r2SCAN+rVV10 shifted to the HSE06 gap gives Rb4AuOBr (I4mm) a refractive index at long wavelengths of 1.81, an electronic permittivity of 3.29, a refractive index at 589 nm of 1.91, a birefringence at long wavelengths of 0.066, a birefringence at 589 nm of 0.263 and an onset of direct absorption at 1 per μm of 1.63 eV.
r2SCAN gives B2 Mg1 Nb2 Ru5 (#127) a plasma frequency of 3.71 eV, a rms Fermi velocity of 3.56 ×10⁵ m/s, a resistivity times mean free path of 14.1 ×10⁻¹⁶ Ω m², a lowest plasma frequency of 2.64 eV, a highest plasma frequency of 5.24 eV and a resistivity times mean free path along best axis of 7.63 ×10⁻¹⁶ Ω m².
r2SCAN predicts that NbVRh6 (P4/mmm) has a nearest neighbours (Rh–Rh) of 2.66 Å, a nearest neighbours (V–Rh) of 2.66 Å and a nearest neighbours (Nb–Rh) of 2.70 Å.
r2SCAN gives Ca4 Pt1 (#141) a volume of 34.6 Å³ per atom.